r2SCAN+SOC run on TiTaNb2C3 [R3m], (11-20) surface, 4.7 Å film finished: near-Fermi-level density of states (DOS, window half-width ≈ 0.2 eV) = 0.597 states/eV per atom
PBEsol run on γ-SrRh₂As₂, (100) surface, film 6.0 angstroms in thickness finished: E_surf = 1.20 J/m2
PBEsol run on Sc₂Hf₅ZrN₈ [I4/mmm] finished: near-Fermi-level density of states (DOS, window half-width ≈ 0.4 eV) = 0.282 states/eV per atom, excess enthalpy over a mechanical mixture of Pm3̄m ScZr₃N₄ and Pm3̄m ScHf₃N₄ = -1.942 meV/atom
HSE06 run on AlNbCN [P3m1], neutral Nb interstitial, 36-atom cell finished: near-Fermi-level density of states (DOS, window half-width ≈ 0.4 eV) = 0.186 states/eV per atom
r²SCAN run on SrMgZn [P4/nmm] finished: V/N = 28.1 Å³ per atom
r²SCAN run on La2Pd4P3 [I-4m2], (100) surface, 6.2 Å film finished: E_surf = 1.40 J/m2
r²SCAN run on YSc₄In₃N₈ [Pm], O substituting for N (site 5 of 8), 1 out of 16 finished: unit-cell edge length a = 5.657 angstrom, b-axis length = 3.263 angstrom, unit-cell edge length c = 10.79 angstrom, average of the 6 shortest interatomic distances from the doping site = 2.357 angstrom, volumetric strain based on volume per atom = -0.061 %
TASK run on LaBiAl₂O₆ [R3], Pb substituting for Bi, 1 out of 4 finished: total magnetic moment per cell = 0.999 Bohr magnetons, largest single-site spin moment (m_max) = 0.222 Bohr magnetons